{"compound": "4H-silicon carbide", "space_group": "P63mc", "system": "defect pair of an arsenic-for-silicon substitution and interstitial carbon, most stable geometry for each charge state", "method": "DD-r²SCAN", "remark": "the spin is unsure; the pair may not be bound; not checked against measurements", "relaxation volume (charge +1, Fermi level at the valence band top) [Å³]": 15.1, "relaxation volume (charge +1, Fermi level at the conduction band bottom) [Å³]": 15.6, "slope of the formation energy with tensile biaxial strain in the (001) plane (charge +1, Fermi level at the valence band top) [meV/%]": -459, "slope of the formation energy with tensile strain under uniaxial stress along [100] (charge +1, Fermi level at the valence band top, minimum over orientations) [meV/%]": -236, "slope of the formation energy with tensile strain under uniaxial stress along [100] (charge +1, Fermi level at the valence band top, maximum over orientations) [meV/%]": -79}
{"compound": "a 4-layer stack of WSe2 in AbA CaC AcA CaC stacking", "system": "sites lettered from the bottom, anions in capitals", "method": "optB86b-vdW", "remark": "not checked against measurements; sensitive to the choice of valence shells", "interlayer binding energy (per interface) [meV/Å²]": 25.19}
{"compound": "Pca2₁ ZrO2 with Sr on 6.25% and Nb on 12.5% of the cation sites", "system": "zero stress, single Zr26Nb4Sr2O64 SQS, homogeneous polarization switching via Pbcm, O ions crossing the cation planes", "method": "r²SCAN+rVV10", "mean travel of the anions relative to the cations [Å]": 0.779, "effective charge of an anion over its travel [e]": -2.00}
{"compound": "additional H atom in a-Cu60Zr40", "system": "average over simulation cells, zero-point energy not included", "method": "RPBE on rescaled r²SCAN geometries", "remark": "the same calculation in r2SCAN missed its lab check on diffusion barriers; a learned potential made the glass", "solution energy at the most stable site (per atom, from H2 gas) [eV]": -0.67}
{"compound": "OH-terminated α-cristobalite SiO2(101) with 4.9 single Si-OH groups per nm²", "system": "band of the C-C stretch of CH2 bonded to two C (mixed with the skeletal bend at CH2 bonded to two C; C-C stretch of CH2 bonded to C and N; one mode per cell) at the reacting site after the step O-H* + SiMe3(NC4H8) → O-SiMe2(NC4H8)* + CH4, 1.6 nm² supercell", "method": "r²SCAN+rVV10", "remark": "not checked against measurements; the product may have lower forms", "infrared intensity (per cell, field normal to the surface) [km/mol]": 0.0}
{"compound": "the gas-phase protolysis Ga(C2H5)2Cl + HCl → Ga(C2H5)Cl2 + C2H6", "method": "transition-state theory with Eckart tunneling on ωB97M-V//ωB97X-D3(BJ)", "remark": "this method missed its lab check on rates", "log10 of the rate constant in cm³ molecule⁻¹ s⁻¹ (100 °C, high-pressure limit)": -18.4, "log10 of the rate constant in cm³ molecule⁻¹ s⁻¹ (200 °C, high-pressure limit)": -17.4, "log10 of the rate constant in cm³ molecule⁻¹ s⁻¹ (300 °C, high-pressure limit)": -16.6, "log10 of the rate constant in cm³ molecule⁻¹ s⁻¹ (400 °C, high-pressure limit)": -16.1}
{"compound": "amorphous HfO2 with 6.7 OH groups/nm²", "system": "C atom (bonded to H and 2 C; one of 5 alike) of intact adsorbed benzaldehyde, θ = 0.84 nm⁻²", "method": "r²SCAN ΔSCF on r²SCAN+rVV10 geometries", "remark": "not checked against measurements; one small patch, and a learned potential made the glass", "initial-state part of the C 1s shift (relative to C bonded to H and 2 C in gaseous benzaldehyde, a mean over 5 such atoms) [eV]": 0.43}
{"compound": "titanium monosilicide", "space_group": "Pnma", "system": "vacancy-mediated migration of antimony, replacing silicon, paired with a silicon vacancy, with b < c < a", "method": "r2SCAN", "remark": "not checked against measurements; activation energies built on it missed their lab check", "migration barrier (along [010]) [eV]": 3.94, "upper bound on the migration barrier (in all three dimensions) [eV]": 4.21, "top of the highest hop in which the guest moves (above the lowest guest-vacancy pair) [eV]": 0.53}
{"compound": "bare bixbyite In2O3(111)", "system": "surface O atom (bonded to H and 3 In; 0.1 Å above the adsorbate-free surface's top heavy atom) beside reacted HCOOH (split into CHO2 (on In) and H (on O)), coverage 0.56 per nm²", "method": "r²SCAN on r²SCAN+rVV10 geometries", "remark": "other products may be lower", "Bader charge of O (ground state) [e]": -1.32, "Bader charge of O (with the core hole, counting its charge) [e]": -0.85}
{"compound": "clean GaN(10-10)", "system": "ordered monolayer of the carboxylic acid C12H24O2 (R-COOH → RCOO* + H*, R = undecyl, H* on a surface anion), molecules packed at 4.06 per nm², 2 to a cell", "method": "rev-vdW-DF2", "number of gauche bonds in the tails [per cell]": 0, "mean number of bonds to the surface [per molecule]": 1.5, "mean bond length from the molecule's O to the surface's Ga [Å]": 1.95}
{"compound": "zinc-blende GaAs", "space_group": "F-43m", "system": "C on As's site next to S on As's site, in its lowest form at each charge", "method": "HSE06", "change in formation energy at a hydrostatic volume change of -1.5% (charge 0) [meV]": -212, "change in formation energy at a hydrostatic volume change of +1.5% (charge 0) [meV]": 201, "change in formation energy at -2% biaxial strain in the (001) plane in the most favourable orientation (charge 0) [meV]": -342, "change in formation energy at +2% biaxial strain in the (001) plane in the most favourable orientation (charge 0) [meV]": 279, "change in formation energy at -1% strain under uniaxial stress along [110] in the most favourable orientation (charge 0) [meV]": -86, "change in formation energy at +1% strain under uniaxial stress along [110] in the most favourable orientation (charge 0) [meV]": 61}
{"compound": "HfSiO4", "space_group": "I41/amd", "system": "F on O's site next to Si on Hf's site, charge 0, spin 1/2, about C1 symmetry, nucleus: F with 1 Si at 1.62 Å and 1 Hf at 2.43 Å, part of the defect, 2.78 Å from the atom with the most spin", "method": "HSE06", "remark": "in a test radical the isotropic part was over 25% off the all-electron value", "principal ¹⁹F hyperfine value (smallest in size) [MHz]": 222, "principal ¹⁹F hyperfine value (middle in size) [MHz]": 224, "principal ¹⁹F hyperfine value (largest in size) [MHz]": 284, "core-polarization part of the isotropic ¹⁹F hyperfine coupling [MHz]": -7.83}
{"compound": "polar orthorhombic (Pca21) ZrO2 with V on 3.12% of the cation sites and N on 1.56% of the anion sites", "system": "stress-free, one quasi-random Zr31VO63N cell, uniform polarization reversal with the polar and spacer layers swapping roles", "method": "LDA", "remark": "not checked against measurements", "switching barrier [meV per formula unit]": 35.0, "energy of the reversed state relative to the start, with the dopants left in place [meV per formula unit]": 8.0, "spontaneous polarization (half the charge switched along c) [μC/cm²]": 53.8}
{"compound": "substrate-free ZrO2 film 6 cation layers thick, cut parallel to the (100) plane of the non-polar Pbcn crystal", "system": "clean slab, indexed to a 5.0 × 5.6 × 5.2 Å bulk cell", "method": "r²SCAN+rVV10", "remark": "not checked against measurements; the Pbcn crystal isn't quite a minimum; it may have no barrier to the lower form; only metastable; the k-mesh can miss a band edge", "ionisation energy (mean of both faces) [eV]": 7.06, "electron affinity (mean of both faces) [eV]": 3.30}
{"compound": "titanium-doped HfO2, antipolar orthorhombic phase (Pbca), dopant concentration 12.5% of cation sites", "system": "in-plane cell vectors of the polar phase's (001) plane scaled by 0% biaxial strain, own orientation of lowest energy, one special quasi-random Hf28Ti4O64 cell", "method": "PBEsol", "remark": "not checked against measurements", "energy relative to the polar Pca21 film [meV per formula unit]": -10.3}
{"compound": "CHOH on Al/Cu-terminated η2-CuAl(001) (axis setting b < c < a)", "method": "r²SCAN+rVV10//rev-vdW-DF2", "remark": "the same calculation in rev-vdW-DF2 missed its lab check", "formation energy (against CH4(g), H2O(g) and H2(g)) [eV]": 1.65}
{"compound": "CdF2(111)", "system": "reaction Cd* + 2 F* + SiH4(g) → Cd vacancy + CdHF(g) + SiH3F(g) at a top Cd atom (originally bonded to 7 F), 1.50 nm² cell", "method": "HSE06-D3(BJ)//r²SCAN+rVV10", "remark": "r2SCAN+rVV10 missed its lab check on which materials etch", "overall reaction energy per atom removed [eV]": 3.03}
{"compound": "InSb (space group F-43m) doped with 4.5×10²⁰ cm⁻³ Si occupying 3.12% of the Sb sublattice", "system": "periodic dopant array, charge state q = 0, cell fixed to the undoped r2SCAN+rVV10 lattice, no SOC", "method": "r2SCAN", "remark": "not checked against measurements", "band velocity relative to the undoped band's (corrected for the array's band folding, at the Fermi surface)": 0.99, "spectral weight kept by the unfolded band (at the Fermi surface) [%]": 99, "share of the band on Si (at the Fermi surface) [%]": 1.6, "share of the band on the replaced atom before doping (at the Fermi surface) [%]": 2.5}
{"compound": "an As vacancy with added F near the interface of Al2O3 on cation-terminated In0.5Ga0.5As(001)", "system": "2.0 Å into the In0.5Ga0.5As from interface 1, the upper cation-terminated (001) face of In0.5Ga0.5As against Al2O3", "method": "HISS", "remark": "one site in one model; shallow levels aren't counted", "stable charge with the Fermi level at the VBM of In0.5Ga0.5As [e]": 2, "stable charge with the Fermi level at the CBM of In0.5Ga0.5As [e]": 0.00}
{"compound": "Al diffusion along the coincidence interface of Cu(111) with Al-terminated wurtzite AlN(0001)", "system": "matched at 13:9 surface cells, rotated by 13.9°, AlN strained by -2.2% and -2.2%", "method": "r2SCAN", "remark": "this method missed its lab check; an idealized interface", "energy of the substitutional Al above the most stable state of Al there [eV]": 0.00, "energy of the pair of substitutional Al and a vacancy on Cu sites above the most stable state of Al there [eV]": 1.08}
{"compound": "non-crystalline In–Ga–Zn oxide with [In]:[Ga]:[Zn] = 4:1:1", "system": "In atom (with a share of the trapped electrons; neighbours O at 2.10, 2.19, 2.21, 2.34 and 2.50 Å; nearest metal In at 2.74 Å; 2.72 Å from the defect) at interstitial H (charge -1; as a hydroxyl; nearest metals In at 2.6 Å, In at 2.7 Å, In at 2.7 Å, In at 3.0 Å and In at 3.1 Å)", "method": "HSE06 on r²SCAN geometries", "remark": "such values missed their lab check, which had only other elements; a learned potential made the glass; it may ionize in a larger cell; metals trap two of the electrons, and in HSE06 such forms are almost never as stable as charge +1; the sign means little, as η is near 1", "quadrupole coupling C_Q of ¹¹⁵In [MHz]": 333, "field-gradient asymmetry η": 0.94}
{"compound": "Si vacancy with added 3 H near the interface of HfSiO4 on Si(001)", "system": "3.1 Å below the upper HfSiO4/Si(001) interface (interface 1), in the Si", "method": "HSE06", "remark": "one site in one model", "net spin moment (charge state -1) [μB]": 0.00}
{"compound": "diamond-cubic germanium", "system": "substitutional iodine dopant, defects of charge +1 at 1 × 10²⁰ cm⁻³, no scattering by free electrons or holes", "method": "r²SCAN + T-matrix and Boltzmann transport", "remark": "this method missed its lab check on dopants that give free carriers; rough, as its electronic state depends on the k-points; sensitive to a small gap between the defect's levels", "mean phonon-defect scattering rate (0.5 THz) [ns⁻¹]": 0.22, "mean phonon-defect scattering rate (1 THz) [ns⁻¹]": 5.6, "mean phonon-defect scattering rate (1.5 THz) [ns⁻¹]": 200, "mean phonon-defect scattering rate (2 THz) [ns⁻¹]": 120, "mean phonon-defect scattering rate (3 THz) [ns⁻¹]": 98, "mean phonon-defect scattering rate (4 THz) [ns⁻¹]": 77}
{"compound": "bare (111)-oriented iridium surface", "system": "C atom (in C8H20N2Si; bonded to N and 3 C; C-N 1.51 Å, C-C 1.52 to 1.53 Å) of reacted SiH2(NHtBu)2 (split into C8H20N2Si (on Ir) and 2 × H (on Ir)), θ = 0.63 nm⁻²", "method": "RPBE ΔSCF on r²SCAN+rVV10 geometries", "remark": "not checked against measurements; other products may be lower", "core-level C 1s binding-energy shift (relative to C bonded to N and 3 C in gaseous SiH2(NHtBu)2, after adding the adsorbate-free surface's work function) [eV]": -0.24}